Simulation summary

## short-circuited capacitor of tetragonal P4mm PbTiO$_3$ (001) between a SrO-terminated SrRuO$_3$(001) bottom electrode and a SrO-terminated SrMoO$_3$(001) top electrode, 17 cation planes thick, ending in TiO2, cubic perovskite SrRuO3 and cubic perovskite SrMoO3 strained to fit the film, abrupt single-domain model, polarized away from the top interface
RPBE on r2SCAN+rVV10 geometries results
remark: not checked against measurements; carriers spilled into the film in r2SCAN+rVV10, so barriers and fields reflect a pinned band edge, not the interface
out-of-plane electric field in the film (negative when opposite to the polarization): -3.2 MV/cm

## shorted thin-film capacitor of wurtzite-structured Al$_{0.67}$Sc$_{0.33}$N(0001) with Ti-terminated TiN(111) as top and bottom electrodes, 8 cation planes thick, ordered alloy with zigzag chains of the rarer cation, rock-salt TiN strained to fit the film, abrupt single-domain model, with Al in place of all the outermost cations at its top interface, polarized away from the top interface
TASK on r2SCAN+rVV10 geometries results
remark: not checked against measurements; the electrode is strained by up to 5.6%
out-of-plane electric field in the film (negative when opposite to the polarization): 6.4 MV/cm

## (001)-oriented ferroelectric PbZr$_{0.5}$Ti$_{0.5}$O$_3$ film (P4mm) sandwiched between short-circuited TiN(001) electrodes, 16 cation planes thick, ending in (Zr,Ti)O2 below and PbO above, ordered alloy, rock-salt TiN strained to fit the film, abrupt single-domain model, polarized away from the top interface
TASK on r2SCAN+rVV10 geometries results
remark: not checked against measurements; the electrode is strained by up to 5.5%; sensitive to spin; carriers spilled into the film in r2SCAN+rVV10, so barriers and fields reflect a pinned band edge, not the interface
out-of-plane electric field in the film (negative when opposite to the polarization): -0.9 MV/cm

## shorted capacitor of polar (Pca21) Hf0.5Zr0.5O2 (001) on Ti-ended TiN(111) and under RuAl(110), 8 cation planes thick, ordered alloy, rock-salt TiN and CsCl-type RuAl strained to fit the film, abrupt single-domain model, polarization counted from cubic fluorite, polarized away from the top interface
PBEsol on r2SCAN+rVV10 geometries results
remark: not checked against measurements; the film became distorted at an interface
out-of-plane electric field in the film (negative when opposite to the polarization): -5.8 MV/cm

## short-circuited Mo(110)/Pca2_1-ZrO$_2$(001)/Mo(110) heterostructure, 8 cation planes thick, bcc Mo strained to fit the film, abrupt single-domain model, polarization counted from cubic fluorite, with 1/2 N added for each outermost cation at its top interface, polarized toward the top interface
LDA on r2SCAN+rVV10 geometries results
remark: not checked against measurements
out-of-plane electric field in the film (negative when opposite to the polarization): -2.5 MV/cm

## a shorted capacitor of polar (Pca21) Hf0.5Zr0.5O2 (001) between W(110) electrodes, 8 cation planes thick, ordered alloy, bcc W strained to fit the film, abrupt single-domain model, polarization counted from cubic fluorite, with 1/2 O removed and 1/2 F added for each outermost cation at its top interface, polarized away from the top interface
r2SCAN+rVV10 results
remark: not checked against measurements
out-of-plane electric field in the film (negative when opposite to the polarization): 3.9 MV/cm

## zero-bias junction of FE HfO$_2$(001) (Pca2_1) with N-terminated NbN(111) on both sides, monodomain film of 8 cation layers, rocksalt NbN electrodes strained to the film lattice, sharp interfaces, P relative to cubic fluorite
TASK on r2SCAN+rVV10 geometries results
remark: not checked against measurements; an electrode reconstructed
out-of-plane electric field in the film (negative when opposite to the polarization): 9.2 MV/cm

## short-circuited Ru(0001)/Pca2_1-Hf$_{0.5}$Zr$_{0.5}$O$_2$(111)/Ru(0001) heterostructure, 6 cation planes thick, ordered alloy, hcp Ru strained to fit the film, abrupt single-domain model, polarization counted from cubic fluorite, with Ge in place of all the outermost cations at its top interface, polarized toward the top interface
LDA on r2SCAN+rVV10 geometries results
remark: not checked against measurements; the film became distorted at an interface
out-of-plane electric field in the film (negative when opposite to the polarization): 3.1 MV/cm

## zero-bias junction of FE Hf$_{0.5}$Zr$_{0.5}$O$_2$(001) (Pca2_1) with N-terminated TiN(111) on both sides, cation-ordered alloy, 8 cation planes thick, rocksalt TiN coherently strained to the film, sharp interfaces, no domain walls, P with respect to cubic fluorite, hydrogen excess of 1/2 per outermost cation at the upper interface, P toward that interface
r2SCAN+rVV10 results
remark: not checked against measurements; an electrode reconstructed
out-of-plane electric field in the film (negative when opposite to the polarization): 7.3 MV/cm

## O-terminated RuO$_2$(100) / Hf$_{0.5}$Zr$_{0.5}$O$_2$ (001) (monoclinic, space group P21/c) / O-terminated RuO$_2$(100) capacitor with shorted electrodes, 8 cation planes thick, ordered alloy, clamped to the polar phase's lattice, twofold axis a along the polar phase's long axis, rutile RuO2 strained to fit the film, abrupt single-domain model
r2SCAN+rVV10 results
remark: not checked against measurements
magnitude of the film's internal electric field along the surface normal: 0.0 MV/cm